According to rMGGAC, 4H-SiC (P63mc) has a hole effective mass (harmonic mean over directions) of 0.617 mₑ. Measurements on it find a hole mass of 1 m_e (4H, 300 K).